## Li2CuRhO4 in P2/m, monoclinic, neutral Rh-site vacancy, vs. pure elements, 32 atoms/cell
r²SCAN+D3(BJ) results
energy of formation: 3.37 eV

## ZrAu6Ag in C2/m, neutral Zr-on-Ag antisite, 32-atom cell, from the pure elements
HSE06 results
remark: doubtful: it includes the strain energy of another functional's geometry
energy of formation: -1.25 eV

## KNiIrCl6 in P312, trigonal, neutral interstitial H atom, vs. pure elements, 27 atoms/cell
SevenNet-0 (machine-learned potential) results
energy of formation: 0.52 eV

## GaAl5PAs5 in Pmm2, orthorhombic, neutral antisite Al on the As sublattice (site 5 of 5), vs. pure elements, 24 atoms/cell
r²SCAN+D4 results
energy of formation: 4.12 eV